Calculated properties

We ran HSE06 on a defect pair of a substitutional Sn atom and the H interstitial in α-germanium (at the measured lattice, charge 0, spin 1/2, about C3v symmetry, nucleus: Ge with 4 Ge at 2.45 Å, 4.11 Å from the atom with the most spin, mean of 3 alike) (remark: this charge is never the stable one; sensitive to the k-mesh; rough, as it's sensitive to the k-mesh; the isotropic part lacks core polarization) and found that its ⁷³Ge hyperfine principal value A1 (ordered by increasing magnitude) is -7.30 MHz, its intermediate-magnitude principal value of the ⁷³Ge hyperfine tensor is -7.58 MHz and its principal component of A(⁷³Ge) with the largest absolute value is -10.9 MHz.
We ran r2SCAN on a defect pair of a B atom occupying an Al lattice site and a Ca atom occupying an Al lattice site in w-aluminium nitride (charge +1, C1 symmetry, local vibrational mode: the highest of 2, mainly a stretch of N-B) and found that its ν_harm is 1126 cm⁻¹, its harmonic wavenumber ν̃ after ¹¹B → ¹⁰B isotope substitution of the defect boron atom is 1160 cm⁻¹ and its harmonic vibrational frequency with one ¹⁴N atom 1.45 Å from the defect's B replaced by ¹⁵N is 1113 cm⁻¹.
When a C dangling bond (backed by three Si, a C adatom on the hollow site) with added H near the interface of SiO2 on the polar faces of 4H-SiC (model 3) (0.4 Å into the amorphous SiO2 from interface 1, the Si face, (0001), of 4H-SiC against SiO2) is calculated with TASK (remark: one site in one model; shallow levels aren't counted; a lower structure may be missing), the thermodynamically stable charge state over the entire 4H-SiC band gap is 0.00 e.
We ran optB86b-vdW on r2SCAN geometries on vacancy-mediated Pt diffusion in Al3Ru2 (No. 139) (starting from Pt on Al's site and a vacancy of Al, whose lowest pair has Pt moved to Ru's site) (remark: the same calculation in r2SCAN missed its lab check; an upper bound) and found that its activation energy for diffusion with a frozen-in vacancy concentration is 0.68 eV.
We ran r2SCAN on Ru at the coincidence interface of Rh(111) with Ti(0001) (substituting on the most open Rh site, one solute atom per 1.00 nm², matched at 16:13 surface cells, rotated by 13.9°, Ti strained by 1.6% and 1.6%) (remark: not checked against measurements; an idealized interface, with no sites tried inside the Ti; a lower structure may exist) and found that its solute segregation energy, referenced to a substitutional site in bulk Rh (negative values favour segregation) is 0.37 eV.
We ran r2SCAN+rVV10 on the etch step *Ga + *NH2 + HI(g) → *Ga-I + NH3(g) (HI turning NH2 into NH3) on GaN(10-10), with one NH2 on each top Ga and one H on each top N (0.99 nm² cell) and found that its zero-point energy correction to the reaction energy from separated reactants to separated products is 0.09 eV.
When gaseous LaH(tBu)2 (name: bis(tert-butyl)hydridolanthanum) is calculated with G0W0@ωB97X-D3(BJ)//ωB97X-D3(BJ) (remark: not checked against measurements), the binding energy of occupied level 1 counted down from the HOMO, degenerate levels counted once is 7.1 eV, the binding energy of occupied level 2 counted down from the HOMO, degenerate levels counted once is 7.3 eV, the binding energy of occupied level 3 counted down from the HOMO, degenerate levels counted once is 8.1 eV, the binding energy of occupied level 4 counted down from the HOMO, degenerate levels counted once is 11.7 eV, the binding energy of occupied level 5 counted down from the HOMO, degenerate levels counted once is 13.1 eV and the binding energy of occupied level 6 counted down from the HOMO, degenerate levels counted once is 13.5 eV.
When the pre-abstraction complex for Ga(C2H5)3 + Br → Ga(C2H4)(C2H5)2 + HBr (gas phase) (doublet) is calculated with r2SCAN-D4//ωB97X-D3(BJ) (remark: not checked against measurements), the H_rel (298 K, separated reactants as zero) is -180.3 kJ mol⁻¹.
When a Sc atom occupying a Hf lattice site in ordered Hf0.5Zr0.5O2 (No. 7) (polar orthorhombic phase, Hf and Zr in alternate (001) planes, charge 0, spin 1/2, about C1 symmetry, nucleus: O with 1 Hf at 2.02 Å, 1 Zr at 2.12 Å and 1 Sc at 2.16 Å, 2.69 Å from the atom with the most spin) is calculated with HSE06 (remark: a lower, rearranged state exists), the isotropic part of the ¹⁷O hyperfine tensor is -6.23 MHz, the ¹⁷O dipolar hyperfine coupling T (A∥ = a_iso + 2T) is -7.17 MHz, the Voronoi spin population of the atom is 0.040 electrons, the s-orbital spin population in the atom's PAW sphere is 0.001 electrons and the p contribution to the site's PAW-sphere spin magnetisation is 0.036 electrons.
When H2O2 on Mo(110) with 10.7 preadsorbed O atoms per nm² (1.12 nm² cell) is calculated with rev-vdW-DF2 (remark: an adsorbed state may be short-lived; the layer has a lower arrangement that the search missed), the q_Bader(ads) is 0.03 e, the adsorption-induced work function change is -0.57 eV and the ω_max of the adsorbate (harmonic) is 3517 cm⁻¹.
We ran RPBE-D3//r2SCAN+rVV10 on CoCp(CO)2 adsorbed on bare rutile TiO2(110) (coverage 0.87 per nm², intact) (remark: not checked against measurements; depends on the slab's thickness) and found that its Ead (negative values indicate attraction to the surface) is -0.90 eV.
We ran r2SCAN+rVV10//rev-vdW-DF2 on the reaction MoF5* → MoF4* + F* on Si-terminated tetragonal MoSi2(112) precovered with 6.5 CH3 per nm² (1.24 nm² cell) (remark: the same calculation in rev-vdW-DF2 missed its lab check on clean surfaces' barriers; the surface itself rearranges; the layer rearranges into a higher form than its reference, and a lower one may exist; the layer has a lower arrangement that the search missed; the saddle has no imaginary mode on a rigid slab; may include a further rebuilding of the surface) and found that its energy barrier for the surface reaction from the adsorbed initial state is 1.00 eV.
We ran r2SCAN on In on Zn's site next to Na on Zn's site in wurtzite ZnO (P63mc) (charge 0, atom: In with 4 O at 2.02 to 2.09 Å, part of the defect) and found that its QTAIM atomic charge of In in the ground state is 1.80 e.
When a Si atom (bonded to H and 3 C) of intact adsorbed SiHMe3 on F/a-HfO2 at 6.7 F atoms nm⁻² (coverage 0.84 per nm²) is calculated with r2SCAN on r2SCAN+rVV10 geometries (remark: one small patch, and a learned potential made the glass; the surface is metastable, as it has a lower form), the Q_Bader of Si (ground state) is 2.76 e, the net Bader charge of the core-ionized silicon atom, core-hole charge included is 1.78 e and the adsorbate Bader electron gain in the core-hole state (overstates charge transfer) is 0.11.
We ran r2SCAN on a Ga atom (bonded to 4 O at 1.79 to 1.93 Å) in amorphous indium gallium oxide with an atomic In:Ga ratio of 1:5 (defect-free, quenched sample 4) (remark: such values missed their lab check; a learned potential made the glass; the sign means little, as η is near 1) and found that its ⁷¹Ga quadrupole coupling constant (C_Q) is 20.1 MHz and its electric field gradient asymmetry parameter is 0.96.
When a Zn atom (neighbours O at 1.97, 1.97, 1.99 and 2.04 Å; nearest metal Zn at 2.93 Å; 4.66 Å from the defect) at an O vacancy with one H 2.1 Å away (charge 0; as H on metal; the missing O was bonded to 4 Zn; the metals nearest to the vacant site are Zn at 1.9 Å, Zn at 2.0 Å, Zn at 2.1 Å, Zn at 2.4 Å and Zn at 2.7 Å) in amorphous indium zinc oxide with an atomic In:Zn ratio of 1:5 is calculated with LAK on r2SCAN geometries (remark: a learned potential made the glass; it may ionize in a larger cell; this form is never the stable one in HSE06), the s-orbital spin population in the atom's PAW sphere is 0.003 electrons, the p spin population ρp inside the atom's PAW sphere is 0.002 electrons and the d contribution to the atomic spin moment inside the PAW sphere is 0.000 electrons.
We ran HSE06 on an O vacancy with 2 N in place of 2 O beside it near the interface of Al2O3 on Si(001) (0.2 Å into the amorphous Al2O3 from interface 1, the upper (001) face of Si against Al2O3) (remark: one site in one model) and found that its net spin magnetic moment in charge state -2 is 0.00 μB.
We ran harmonic transition-state theory on rev-vdW-DF2 on I2* dissociation to 2 I* on NiSi(111) (Ni/Si termination, 13.0 O/nm² precoverage) (1.16 nm² cell) (remark: this method missed its lab check on clean surfaces' barriers; the layer has a lower arrangement that the search missed; the surface itself rearranges; counts from the reactant's rearranged layer; the top may be too high, as its layer is in a higher form than the reactant's; may include a further rebuilding of the surface; any barrier to entering the layer is left out; only an estimate, as no saddle converged) and found that its log10 of the reactive sticking coefficient at 300 °C, neglecting site blocking by the layer is 0.0.
We ran rev-vdW-DF2 on the reaction Al(CH3)* → Al* + CH3* on Al-terminated Al3Ti(110) precovered with 10.7 C per nm² (1.4 nm² cell) (remark: the layer has a lower arrangement that the search missed; the saddle has no imaginary mode on a rigid slab; the surface itself rearranges; may include a further rebuilding of the surface) and found that its aluminum-carbon distance in the activated complex (bond being broken) is 2.55 angstrom and its zero-point energy correction to the forward activation energy is -0.03 eV.
We ran optB86b-vdW on r2SCAN geometries on vacancy-mediated Mn diffusion in dinickel silicide (No. 62) (on Ni's site, paired with a vacancy of Ni, axes b < a < c) (remark: not checked against measurements; activation energies built on it missed their lab check) and found that its activation energy for migration in the [010] direction is 1.38 eV, its upper estimate of the hopping barrier for two-dimensional migration within the (100) plane is 1.57 eV, its upper bound on the 3D migration barrier is 1.65 eV and its E_saddle,max (solute hops) − E_min (solute–vacancy pair) is 1.65 eV.
When randomly placed Al vacancies in CoAl (Pm-3m) (6.1 per 100 lattice sites, or 12% of the Al sites, begun with parallel moments) is calculated with r2SCAN on PBEsol geometries (remark: some moments ended antiparallel, which may not be the lowest order; not fully relaxed; this functional tends to overestimate metals' moments), the mean absolute local magnetic moment is 0.12 μB and the max. abs. site magnetic moment is 1.76 μB.
When Ge (Fd-3m) doped with 1.56 at.% substitutional V (6.8×10²⁰ cm⁻³) (periodic array of neutral dopants, at the undoped r2SCAN lattice, no spin-orbit coupling, conduction band edge taken at L) is calculated with HSE06 on r2SCAN geometries (remark: this method missed its lab check), the Moss–Burstein shift from rigid-band doping of the pure host to the same hole concentration is 0.598 eV, the rigid-band optical mass of the undoped host at the same hole density is 0.291 m_0 and the unscreened Drude plasma frequency of the pure host with equivalent rigid-band hole doping is 1.80 eV.
We ran r2SCAN on r2SCAN+rVV10 geometries on one HCl molecule in amorphous GeS2 (at one cell's bottleneck, centred 2.56 Å from the nearest atom of the undisturbed glass, closest contact H to S 1.97 Å) (remark: not checked against measurements; a learned potential made the glass; for the intact gas, which may also react with the glass) and found that its activation energy for permeation, from the gas phase to the top of the easiest path through the glass is 0.85 eV and its Ea for diffusion (highest transition state on the easiest route through the glass vs. the most stable site) is 1.04 eV.
When Al(CH3)3I* + ZrI3* → Al(CH3)2I* + Zr(CH3)I3* on the Al-terminated D023 ZrAl3(110) surface is calculated with harmonic transition-state theory on optB88-vdW//rev-vdW-DF2 (remark: the same calculation in rev-vdW-DF2 missed its lab check on barriers; an adsorbate has partly split; the saddle is only one stage's, and another may be higher; the barrier may be too low, as DFT didn't follow the whole path; DFT didn't follow the whole path), the log10 of the forward rate constant in s⁻¹ at 200 °C, per site at unit coverages is 7.5, the log10 of the forward rate constant in s⁻¹ at 300 °C, per site at unit coverages is 8.1 and the log10 of the forward rate constant in s⁻¹ at 400 °C, per site at unit coverages is 8.5.